{"formula": "bare monoclinic HfO2(-111)", "case": "one impact of a neutral 5 eV O atom, incident along the normal, aimed at a point 0.1 Å from the highest Hf atom, on a line that passes 1.69 Å from O at the top and 0.10 Å from Hf 0.9 Å below the top, slab at 0 K", "xc": "r2SCAN molecular dynamics", "remark": "not checked against measurements; the total energy wasn't well conserved; one trajectory, not a mean", "kinetic energy of the reflected O [eV]": 1.84, "share of its energy that the reflected O keeps [%]": 36.7}